Simulation summary

With r2SCAN meta-GGA, we obtain for CuInAl4Se8 (C2) a root-mean-square displacement of Cu along one axis at 298 K of 0.138 angstrom, a root-mean-square displacement of In along one axis at 298 K of 0.109 angstrom, a root-mean-square displacement of Al along one axis at 298 K of 0.103 angstrom and a root-mean-square displacement of Se along one axis at 298 K of 0.105 angstrom.